Calculated properties

When KAgCeBr6 (space group No. 163) is calculated with r2SCAN+rVV10, the per-atom electron population of the occupied K(3p) states is 6.0, the occupied K 3p band centre relative to the VBM is -12.38 eV, the per-atom electron population of the occupied Ag(4d) states is 9.9, the occupied Ag 4d band centre relative to the VBM is -1.95 eV, the per-atom electron population of the occupied Ce(5d) states is 2.0 and the per-atom electron population of the occupied Ce(4f) states is 1.0.
We ran r2SCAN+rVV10 on Ag3NbTe2S2 (space group No. 35) and found that its per-atom electron population of the occupied Ag(4d) states is 9.8, its occupied Ag 4d band centre relative to the VBM is -4.28 eV, its per-atom electron population of the occupied Nb(4d) states is 4.1, its occupied Nb 4d band centre relative to the VBM is -3.21 eV, its per-atom electron population of the occupied Te(5s) states is 1.8 and its occupied Te 5s band centre relative to the VBM is -11.21 eV.